Computed values

Compound; Theory; Remark; Activation barrier from the adsorbed reactant [eV]; Energy of the transition state relative to the gas-phase reactant [eV]
SiBr4* dissociation to SiBr3* + Br* over Si-terminated HfSi(210) (lattice constants b < c < a); r2SCAN+rVV10//rev-vdW-DF2; the same calculation in rev-vdW-DF2 missed its lab check; 0.21; -0.67